Relaxed structures from a DFT study of N on Ge's site next to Sn on Ge's site in Ge (Fd-3m)

They can include metastable forms and reference structures, such as a clean host or a free molecule. Learned potentials proposed many of the starting structures, and made any amorphous part.

A periodic cell (Ge214NSn, charge +1), relaxed in HSE06:
216
Lattice="-16.9712 0.0001 0 -0.0001 16.9732 0 0 0 -16.9735" pbc="T T T"
Ge -2.286 9.029 -16.488
Sn -4.773 6.542 -16.444
Ge -16.254 0.697 -16.269
Ge -10.604 0.71 -16.27
Ge -4.948 0.705 -16.268
Ge -13.436 3.537 -16.268
Ge -2.091 3.504 -16.262
Ge -7.756 3.558 -16.264
Ge -16.251 6.36 -16.262
Ge -10.61 6.367 -16.268
Ge -13.436 9.194 -16.269
Ge -7.811 9.225 -16.262
Ge -16.306 11.981 -16.266
Ge -10.617 12.033 -16.269
Ge -4.955 12.036 -16.262
Ge -13.451 14.836 -16.271
Ge -7.778 14.851 -16.268
Ge -2.122 14.852 -16.269
Ge -12.021 2.121 -14.855
Ge -6.358 2.124 -14.858
Ge -9.19 4.956 -14.858
Ge -0.779 7.748 -14.931
Ge -12.022 7.781 -14.853
Ge -3.567 10.536 -14.931
Ge -14.858 10.602 -14.859
Ge -12.029 13.441 -14.854
Ge -0.714 13.429 -14.859
Ge -14.846 16.258 -14.854
Ge -9.194 16.266 -14.855
Ge -3.534 16.265 -14.853
Ge -0.683 2.1 -14.847
Ge -14.842 4.945 -14.846
Ge -3.438 4.936 -14.838
Ge -6.378 7.877 -14.838
Ge -9.214 10.633 -14.847
Ge -6.37 13.445 -14.846
Ge -4.953 3.558 -13.46
Ge -7.756 6.362 -13.46
Ge -16.319 9.193 -13.493
Ge -2.122 11.968 -13.493
Ge -13.434 0.704 -13.438
Ge -7.777 0.709 -13.439
Ge -2.121 0.706 -13.439
Ge -16.258 3.532 -13.434
Ge -10.605 3.538 -13.439
Ge -13.436 6.367 -13.438
Ge -2.091 6.36 -13.405
Ge -10.608 9.195 -13.439
Ge -4.955 9.224 -13.406
Ge -13.442 12.019 -13.441
Ge -7.782 12.029 -13.434
Ge -16.267 14.845 -13.441
Ge -10.61 14.853 -13.438
Ge -4.948 14.851 -13.438
Ge -14.881 7.779 -12.055
Ge -3.536 13.405 -12.055
Ge -14.846 2.119 -12.02
Ge -9.192 2.122 -12.024
Ge -3.533 2.134 -12.036
Ge -0.683 4.945 -12.001
Ge -12.021 4.953 -12.022
Ge -6.358 4.956 -12.026
Ge -9.18 7.782 -12.036
Ge -3.537 7.778 -12.024
Ge -12.024 10.607 -12.024
Ge -6.369 10.633 -12.001
Ge -0.715 10.601 -12.034
Ge -14.851 13.436 -12.024
Ge -9.196 13.441 -12.02
Ge -12.021 16.266 -12.023
Ge -6.361 16.266 -12.022
Ge -0.709 16.263 -12.024
Ge -16.265 0.706 -10.607
Ge -10.607 0.707 -10.609
Ge -4.946 0.71 -10.612
Ge -13.434 3.537 -10.606
Ge -7.777 3.538 -10.611
Ge -2.121 3.537 -10.607
Ge -16.254 6.368 -10.599
Ge -10.604 6.368 -10.612
Ge -4.948 6.367 -10.606
Ge -13.451 9.191 -10.625
Ge -7.777 9.195 -10.607
Ge -2.123 9.192 -10.61
Ge -16.268 12.019 -10.615
Ge -10.608 12.021 -10.607
Ge -4.947 12.033 -10.599
Ge -2.124 14.836 -10.625
Ge -13.436 14.851 -10.609
Ge -7.778 14.853 -10.606
Ge -12.021 2.121 -9.194
Ge -6.361 2.121 -9.195
Ge -0.709 2.123 -9.191
Ge -14.846 4.953 -9.186
Ge -9.194 4.953 -9.195
Ge -3.534 4.952 -9.193
Ge -12.027 7.781 -9.189
Ge -6.363 7.781 -9.193
Ge -0.707 7.78 -9.194
Ge -14.85 10.607 -9.199
Ge -9.192 10.607 -9.191
Ge -3.535 10.608 -9.194
Ge -12.021 13.437 -9.195
Ge -6.362 13.441 -9.186
Ge -0.709 13.437 -9.199
Ge -14.849 16.267 -9.195
Ge -9.193 16.266 -9.194
Ge -3.534 16.26 -9.189
Ge -13.436 0.708 -7.779
Ge -7.778 0.704 -7.781
Ge -2.124 0.723 -7.765
Ge -16.267 3.539 -7.774
Ge -10.61 3.537 -7.781
Ge -4.948 3.537 -7.78
Ge -13.451 6.37 -7.764
Ge -7.778 6.367 -7.78
Ge -2.122 6.368 -7.78
Ge -16.263 9.194 -7.782
Ge -10.591 9.191 -7.765
Ge -4.947 9.193 -7.78
Ge -13.433 12.022 -7.782
Ge -7.776 12.019 -7.774
Ge -2.121 12.024 -7.782
Ge -4.945 14.836 -7.764
Ge -16.265 14.854 -7.782
Ge -10.606 14.851 -7.779
Ge -14.851 2.123 -6.364
Ge -9.196 2.118 -6.369
Ge -6.37 4.944 -6.373
Ge -12.029 4.952 -6.369
Ge -0.714 4.958 -6.357
Ge -3.534 7.781 -6.365
Ge -12.017 10.607 -6.365
Ge -6.357 10.601 -6.357
Ge -0.697 10.619 -6.377
Ge -14.846 13.441 -6.369
Ge -9.192 13.436 -6.364
Ge -12.021 16.267 -6.366
Ge -6.362 16.258 -6.369
Ge -0.709 16.271 -6.365
Ge -3.536 2.154 -6.334
Ge -14.877 7.783 -6.338
Ge -9.161 7.779 -6.334
Ge -3.532 13.41 -6.338
Ge -4.947 0.697 -4.961
Ge -7.782 3.532 -4.957
Ge -10.617 6.368 -4.961
Ge -4.955 6.36 -4.964
Ge -13.433 9.194 -4.952
Ge -2.11 9.205 -4.97
Ge -16.259 12.028 -4.956
Ge -2.121 14.854 -4.952
Ge -16.268 0.714 -4.947
Ge -10.608 0.706 -4.949
Ge -13.442 3.539 -4.948
Ge -2.122 3.591 -4.896
Ge -16.306 6.365 -4.909
Ge -7.723 9.193 -4.896
Ge -10.6 12.019 -4.947
Ge -4.951 11.981 -4.909
Ge -7.776 14.845 -4.948
Ge -13.433 14.854 -4.95
Ge -6.369 2.1 -3.561
Ge -9.214 4.945 -3.561
Ge -12.024 2.123 -3.535
Ge -0.715 2.132 -3.529
Ge -14.858 4.958 -3.53
Ge -3.566 5.029 -3.465
Ge -6.286 7.749 -3.465
Ge -12.021 7.781 -3.536
Ge -0.754 7.819 -3.489
Ge -14.838 10.619 -3.547
Ge -9.182 10.601 -3.529
Ge -3.496 10.561 -3.489
Ge -12.017 13.437 -3.535
Ge -6.357 13.429 -3.53
Ge -0.697 13.449 -3.547
Ge -14.85 16.271 -3.535
Ge -9.192 16.263 -3.535
Ge -3.535 16.266 -3.536
Ge -4.955 3.504 -2.153
Ge -7.811 6.36 -2.153
Ge -13.451 0.723 -2.119
Ge -7.777 0.706 -2.123
Ge -2.123 0.708 -2.12
Ge -10.608 3.537 -2.123
Ge -16.319 3.592 -2.122
Ge -13.436 6.368 -2.122
Ge -16.245 9.205 -2.133
Ge -10.606 9.192 -2.12
Ge -13.433 12.024 -2.122
Ge -7.723 11.968 -2.122
Ge -2.11 12.041 -2.133
Ge -10.591 14.836 -2.119
Ge -16.263 14.854 -2.122
Ge -4.947 14.851 -2.122
Ge -2.286 6.586 -1.958
Ge -4.729 9.029 -1.958
Ge -6.378 4.937 -0.805
N -3.454 7.861 -0.79
Ge -9.18 2.134 -0.71
Ge -3.537 2.122 -0.706
Ge -14.881 2.154 -0.707
Ge -12.022 4.952 -0.709
Ge -0.779 5.029 -0.677
Ge -14.85 7.781 -0.709
Ge -9.192 7.778 -0.706
Ge -6.286 10.536 -0.677
Ge -12.021 10.608 -0.709
Ge -0.755 10.561 -0.748
Ge -14.877 13.41 -0.711
Ge -9.161 13.405 -0.707
Ge -3.534 13.437 -0.709
Ge -12.027 16.261 -0.709
Ge -6.363 16.265 -0.709
Ge -0.707 16.266 -0.709

A periodic cell (Ge214NSn, net moment 1 μB), relaxed in HSE06:
216
Lattice="-16.9712 0.0001 0 -0.0001 16.9732 0 0 0 -16.9735" pbc="T T T"
Ge -4.783 6.532 -16.479
Sn -2.308 9.008 -16.46
Ge -16.262 0.713 -16.272
Ge -10.589 0.725 -16.275
Ge -4.945 0.714 -16.273
Ge -13.423 3.531 -16.272
Ge -2.115 3.54 -16.267
Ge -7.735 3.579 -16.273
Ge -16.239 6.341 -16.267
Ge -10.6 6.37 -16.273
Ge -13.431 9.196 -16.272
Ge -7.774 9.2 -16.267
Ge -16.281 12.006 -16.273
Ge -10.601 12.025 -16.272
Ge -4.975 12.048 -16.267
Ge -13.433 14.854 -16.274
Ge -7.784 14.865 -16.272
Ge -2.12 14.856 -16.272
Ge -12.01 2.123 -14.857
Ge -6.354 2.136 -14.861
Ge -0.702 2.124 -14.854
Ge -14.829 4.935 -14.855
Ge -9.179 4.961 -14.861
Ge -3.521 5.025 -14.931
Ge -12.016 7.782 -14.857
Ge -6.289 7.794 -14.931
Ge -14.851 10.606 -14.862
Ge -9.19 10.613 -14.854
Ge -12.018 13.441 -14.859
Ge -0.709 13.436 -14.861
Ge -6.38 13.458 -14.855
Ge -14.846 16.27 -14.859
Ge -9.192 16.278 -14.857
Ge -3.533 16.271 -14.857
Ge -0.695 7.704 -14.847
Ge -3.611 10.621 -14.847
Ge -4.94 3.589 -13.49
Ge -7.726 6.375 -13.49
Ge -16.281 9.195 -13.462
Ge -2.121 12.006 -13.462
Ge -13.43 0.71 -13.443
Ge -7.77 0.717 -13.444
Ge -2.119 0.713 -13.443
Ge -16.258 3.536 -13.439
Ge -10.597 3.544 -13.444
Ge -2.114 6.34 -13.42
Ge -13.432 6.368 -13.443
Ge -10.601 9.196 -13.443
Ge -4.974 9.201 -13.42
Ge -13.435 12.023 -13.444
Ge -7.779 12.029 -13.439
Ge -16.264 14.853 -13.444
Ge -10.604 14.857 -13.443
Ge -4.947 14.856 -13.443
Ge -3.533 2.152 -12.053
Ge -9.162 7.782 -12.053
Ge -14.844 2.123 -12.025
Ge -9.186 2.128 -12.028
Ge -0.702 4.935 -12.01
Ge -12.014 4.957 -12.028
Ge -6.354 4.961 -12.038
Ge -14.856 7.783 -12.037
Ge -3.53 7.785 -12.032
Ge -12.018 10.609 -12.027
Ge -6.38 10.613 -12.01
Ge -0.709 10.606 -12.032
Ge -14.848 13.44 -12.028
Ge -9.191 13.443 -12.025
Ge -3.533 13.431 -12.037
Ge -12.018 16.27 -12.027
Ge -6.358 16.273 -12.028
Ge -0.707 16.269 -12.027
Ge -16.262 0.711 -10.61
Ge -10.602 0.712 -10.613
Ge -4.943 0.724 -10.625
Ge -13.431 3.542 -10.611
Ge -7.77 3.545 -10.618
Ge -2.12 3.531 -10.603
Ge -16.262 6.368 -10.612
Ge -10.59 6.372 -10.625
Ge -4.944 6.371 -10.615
Ge -13.433 9.194 -10.614
Ge -7.784 9.195 -10.603
Ge -2.12 9.195 -10.612
Ge -16.263 12.023 -10.615
Ge -10.604 12.025 -10.61
Ge -4.947 12.025 -10.612
Ge -13.432 14.855 -10.613
Ge -7.773 14.856 -10.611
Ge -2.122 14.854 -10.614
Ge -12.018 2.126 -9.198
Ge -6.358 2.127 -9.201
Ge -0.705 2.123 -9.19
Ge -14.847 4.957 -9.195
Ge -9.188 4.957 -9.201
Ge -3.533 4.956 -9.197
Ge -12.012 7.782 -9.192
Ge -6.359 7.783 -9.197
Ge -0.705 7.782 -9.196
Ge -14.846 10.609 -9.198
Ge -9.191 10.61 -9.19
Ge -3.533 10.611 -9.196
Ge -12.017 13.441 -9.198
Ge -6.358 13.44 -9.195
Ge -0.707 13.441 -9.198
Ge -14.846 16.27 -9.198
Ge -9.188 16.27 -9.198
Ge -3.534 16.275 -9.192
Ge -13.433 0.712 -7.782
Ge -7.773 0.71 -7.784
Ge -2.123 0.725 -7.769
Ge -16.264 3.544 -7.777
Ge -10.604 3.542 -7.784
Ge -4.946 3.541 -7.783
Ge -13.444 6.372 -7.771
Ge -7.774 6.369 -7.783
Ge -2.12 6.37 -7.781
Ge -16.262 9.196 -7.781
Ge -10.589 9.193 -7.769
Ge -4.945 9.195 -7.781
Ge -13.43 12.025 -7.784
Ge -7.77 12.023 -7.777
Ge -2.119 12.025 -7.781
Ge -4.943 14.843 -7.771
Ge -16.262 14.857 -7.784
Ge -10.602 14.855 -7.782
Ge -14.847 2.128 -6.366
Ge -9.191 2.124 -6.371
Ge -6.365 4.95 -6.374
Ge -12.021 4.957 -6.367
Ge -0.709 4.961 -6.359
Ge -3.533 7.782 -6.363
Ge -12.009 10.61 -6.372
Ge -6.354 10.607 -6.359
Ge -0.702 10.613 -6.37
Ge -14.844 13.443 -6.371
Ge -9.186 13.44 -6.366
Ge -12.018 16.27 -6.368
Ge -6.358 16.267 -6.367
Ge -0.705 16.278 -6.372
Ge -3.533 2.15 -6.344
Ge -14.873 7.782 -6.342
Ge -9.164 7.783 -6.344
Ge -3.533 13.414 -6.342
Ge -16.264 0.718 -4.95
Ge -10.604 0.71 -4.952
Ge -4.946 0.712 -4.954
Ge -7.777 3.537 -4.957
Ge -10.603 6.369 -4.954
Ge -4.953 6.362 -4.959
Ge -13.423 9.195 -4.964
Ge -2.115 9.2 -4.954
Ge -16.258 12.029 -4.958
Ge -10.597 12.023 -4.95
Ge -13.431 14.856 -4.952
Ge -2.12 14.865 -4.964
Ge -13.437 3.545 -4.949
Ge -2.121 3.579 -4.915
Ge -16.309 6.375 -4.905
Ge -7.735 9.194 -4.915
Ge -4.94 11.978 -4.905
Ge -7.77 14.85 -4.949
Ge -14.829 10.613 -3.56
Ge -0.702 13.458 -3.56
Ge -12.021 2.127 -3.537
Ge -6.365 2.121 -3.545
Ge -0.709 2.136 -3.534
Ge -9.194 4.95 -3.545
Ge -14.858 4.961 -3.533
Ge -3.55 5.005 -3.489
Ge -12.017 7.783 -3.539
Ge -6.31 7.765 -3.489
Ge -0.779 7.794 -3.469
Ge -3.521 10.537 -3.469
Ge -9.178 10.607 -3.534
Ge -12.014 13.44 -3.538
Ge -6.354 13.429 -3.533
Ge -14.847 16.273 -3.538
Ge -9.188 16.267 -3.537
Ge -3.533 16.27 -3.539
Ge -16.239 9.201 -2.154
Ge -2.114 12.048 -2.154
Ge -13.444 0.724 -2.122
Ge -7.774 0.712 -2.125
Ge -2.12 0.714 -2.125
Ge -10.603 3.541 -2.125
Ge -4.953 3.535 -2.133
Ge -16.309 3.589 -2.12
Ge -13.435 6.371 -2.123
Ge -7.779 6.362 -2.133
Ge -10.6 9.195 -2.125
Ge -13.432 12.025 -2.126
Ge -7.726 11.978 -2.12
Ge -10.591 14.843 -2.122
Ge -16.262 14.856 -2.126
Ge -4.944 14.852 -2.123
Ge -2.327 6.532 -1.962
Ge -4.783 8.988 -1.962
N -3.62 7.695 -0.799
Ge -0.695 10.621 -0.79
Ge -9.164 2.15 -0.712
Ge -3.533 2.131 -0.712
Ge -14.873 2.153 -0.712
Ge -12.017 4.956 -0.712
Ge -6.31 5.005 -0.729
Ge -0.779 5.025 -0.7
Ge -14.851 7.785 -0.71
Ge -9.183 7.782 -0.712
Ge -6.289 10.537 -0.7
Ge -12.016 10.611 -0.712
Ge -14.856 13.431 -0.712
Ge -9.162 13.414 -0.712
Ge -3.531 13.436 -0.71
Ge -12.012 16.275 -0.713
Ge -6.359 16.27 -0.712
Ge -0.705 16.271 -0.712
